Computed values

* C₂NbSi (R3m), neutral interstitial Cu (Cuᵢ), 28-atom cell: PBE maximum atomic displacement in the host lattice 0.659 angstrom
* rock salt BrNa (Fm-3m), neutral interstitial Cu (Cuᵢ), 32-atom cell: PBEsol maximum atomic displacement in the host lattice 0.302 angstrom
* 1T-SnSe2 (P-3m1), neutral Se interstitial, 27-atom cell: PBE+D3(BJ) maximum atomic displacement in the host lattice 0.698 angstrom
* S₂Se (C2), neutral interstitial Li (Liᵢ), 24-atom cell: PBE+D3(BJ) maximum atomic displacement in the host lattice 0.613 angstrom
* phenacite-type Ge₃N₄, neutral interstitial H (Hᵢ), 28-atom cell: PBEsol maximum atomic displacement in the host lattice 0.204 angstrom
* WMoS4 (R3m), neutral O interstitial, 24-atom cell: PBE+D3(BJ) maximum atomic displacement in the host lattice 0.456 angstrom
* Ge₂Sr (P-3m1), neutral interstitial N (Nᵢ), 27-atom cell: PBE maximum atomic displacement in the host lattice 0.312 angstrom
* 2H-Te₂W, neutral interstitial Cu (Cuᵢ), 24-atom cell: rev-vdW-DF2 maximum atomic displacement in the host lattice 0.337 angstrom
* Ge₃Si₂Sn (Cm), neutral interstitial H (Hᵢ), 36-atom cell: PBEsol maximum atomic displacement in the host lattice 0.550 angstrom
* MoS₈TaW₂ (P3m1), neutral Ta self-interstitial (Taᵢ), 36-atom cell: PBE+D3(BJ) maximum atomic displacement in the host lattice 1.427 angstrom
* antiperovskite CSc₃Sn, neutral Sc self-interstitial (Scᵢ), 35-atom cell: PBEsol maximum atomic displacement in the host lattice 1.063 angstrom
* MgY (P-6m2), neutral interstitial C (Cᵢ), 24-atom cell: r2SCAN (remark: doubtful: the cells may differ in a second way, such as a distortion that only some of them made, so their differences needn't come from the stated change) maximum atomic displacement in the host lattice 1.698 angstrom
* AgAl (P-6m2), neutral Al self-interstitial (Alᵢ), under +0.8% of biaxial strain in the (0001) plane, 36-atom cell: PBEsol maximum atomic displacement in the host lattice 2.035 angstrom
* Al₄N₃P (P-43m), neutral interstitial H (Hᵢ), 64-atom cell: r2SCAN maximum atomic displacement in the host lattice 0.845 angstrom
* fcc Co, neutral interstitial N (Nᵢ), 27-atom cell: PBEsol maximum atomic displacement in the host lattice 0.085 angstrom
* PdAu2 (I4/mmm), neutral Pd interstitial, 27-atom cell: PBE maximum atomic displacement in the host lattice 1.120 angstrom
* N₇Sc₄Y₃ (C2/m), neutral interstitial F (Fᵢ), 42-atom cell: r2SCAN maximum atomic displacement in the host lattice 0.341 angstrom
* AlB2-type TiB2 (P6/mmm), neutral C interstitial, 24-atom cell: r2SCAN maximum atomic displacement in the host lattice 0.144 angstrom
* Bi₂CaMg₂ (P-3m1), neutral Bi self-interstitial (Biᵢ), 30-atom cell: PBEsol maximum atomic displacement in the host lattice 2.566 angstrom
* AsGa₃Sb₂ (Imm2), neutral interstitial H (Hᵢ), 30-atom cell: r2SCAN maximum atomic displacement in the host lattice 0.519 angstrom
* t-O₂Zr, neutral Zr self-interstitial (Zrᵢ), under -1.2% of biaxial strain in the (001) plane, 24-atom cell: PBEsol maximum atomic displacement in the host lattice 0.208 angstrom
* zinc-blende ZnS (F-43m), neutral O interstitial, 32-atom cell: PBEsol maximum atomic displacement in the host lattice 0.602 angstrom
* wurtzite GaN, neutral interstitial F (Fᵢ), 36-atom cell: PBE maximum atomic displacement in the host lattice 0.119 angstrom
* rutile MgF2 (P42/mnm), neutral F interstitial, 24-atom cell: PBEsol maximum atomic displacement in the host lattice 0.906 angstrom